Calculated properties

With r2SCAN meta-GGA, we obtain for Ga3RuSc3 in C2/m a volume of 18.7 Å³ per atom.
With r2SCAN meta-GGA, we obtain for IrCaGe in Pnma a states at Fermi level with spin-orbit coupling of 0.47 per eV per atom.
With r2SCAN meta-GGA, we obtain for CoIr in Pmma a volume of 12.6 Å³ per atom.
Calculations on Zr2ULa3N6 in C2/m with r2SCAN meta-GGA yield a sizes of spin moments (with spin-orbit coupling, U) of 0.58 μB.
Calculations on Nb11Hf in Cmmm with r2SCAN meta-GGA yield a permittivity at 633 nm (ε1) of -4.6 and a permittivity at 633 nm (ε2) of 15.
Calculations on MoNb2Ge6 in C222 with r2SCAN meta-GGA yield a nearest neighbours (Ge–Ge) of 2.64 Å, a nearest neighbours (Mo–Ge) of 2.64 Å and a nearest neighbours (Nb–Ge) of 2.67 Å.
Calculations on CaSiF6·2H2O in P2_1/c with r2SCAN + spin-orbit coupling yield a valence spin splitting of 0.00 meV, a valence spin splitting coefficient α of 0.00 eV Å, a conduction spin splitting of 0.00 meV and a conduction spin splitting coefficient α of 0.00 eV Å.
With r2SCAN meta-GGA, we obtain for B2 ScPt in Pm-3m a states at Fermi level with spin-orbit coupling of 0.51 per eV per atom and a cohesive energy with spin-orbit coupling of 5.86 eV/atom.
With r2SCAN meta-GGA, we obtain for Sc2AlGe2 in C2/m an absorption of a small sphere in water (400 to 700 nm) of 12 μm²/μm³ and an absorption of a small sphere in water (700 to 1350 nm) of 4.7 μm²/μm³.
Calculations on VBiKCl6 in P-31c with r2SCAN+U+rVV10 yield a hole mass (in the ab plane) of 16 m_e and a hole mass (along c) of 18 m_e.
Calculations on TlMgIn2Br5 in Cmc21 with r2SCAN+rVV10 yield a volume of 33.2 Å³ per atom.
With HSE06 hybrid DFT, we obtain for CoSr3NaO6 in R-3c a sizes of the largest moments within atomic spheres (Co) of 1.90 μB.
Calculations on β-NaVO5P with HSE06 hybrid DFT yield a sizes of the largest moments within atomic spheres (V) of 0.72 μB.
With r2SCAN meta-GGA, we obtain for Ra2AcRuO6 in C2/m a volume of 16.8 Å³ per atom.
With r2SCAN+rVV10, we obtain for Pb2Cs2S3 in P2_1/c an energy of formation of -0.96 eV per atom.
With r2SCAN meta-GGA, we obtain for ordered Ti5Ge1.5Si1.5 in P-62m an energy of formation of -0.77 eV per atom.
With r2SCAN meta-GGA, we obtain for GaAu8Sc2 in Immm a mean Bader basin volume (Sc) of 10.2 Å³, a mean Bader basin volume (Au) of 20.9 Å³ and a mean Bader basin volume (Ga) of 11.9 Å³.
Calculations on AuFrPo2 in P4/mbm with r2SCAN+rVV10 shifted to the HSE06 gap yield a computed onset above band gap of 0.44 eV and an onset of direct absorption at 10 per μm of 1.51 eV.
Calculations on Mg2In5 in P4/mbm with r2SCAN meta-GGA yield an absorption of a small sphere in water (400 to 700 nm) of 7.0 μm²/μm³ and an absorption of a small sphere in water (700 to 1350 nm) of 1.1 μm²/μm³.
With r2SCAN+U, we obtain for NiCuF4 in Pc a distance to the next valence band of its spin of 0.66 eV.
Calculations on Ag2Zn5 in C2/m with r2SCAN meta-GGA yield a computed band gap of 0.00 eV.
Calculations on Mg2RhAl4Ge2 in I4/mmm with r2SCAN meta-GGA yield a states at the Fermi level of 0.14 per eV per atom.
Calculations on La3Au3Si2 in Cmcm with r2SCAN meta-GGA yield a field gradient Vzz (Si) of 2.32 ×10²¹ V/m² and a field gradient's asymmetry (Si) of 0.93.
Calculations on Bi3Ca10Sb3 in P-62m with r2SCAN+rVV10 yield a log moment slope with log volume of -0.22 and a hydrostatic bulk modulus of 36.9 GPa.